Calculated properties

r²SCAN+SOC predicts that TaPt (Pmma, No. 51) has a mean density of states in a window of roughly ±0.2 eV centred on E_F of 0.760 states/eV per atom and an average electron speed at the Fermi level of 3.893 10⁵ m/s. DFT-PBEsol gives Y₂InSi (Amm2, No. 38) (remark: doubtful) an average electron speed at the Fermi level of 3.347 10⁵ m/s. DFT-PBEsol predicts that Pb₃Ge₅ (Amm2, No. 38) (under biaxial strain of +2.25% in the (010) plane) has a lowest q = 0 optical phonon frequency ν_opt (minus sign if imaginary) of 20.73 1/cm. DFT-HSE06 predicts that Ti₂CuAg₃ (P-6m2, No. 187) (under biaxial strain of +0.75% in the (11-20) plane) has a theoretical energy gap of 0.00 eV.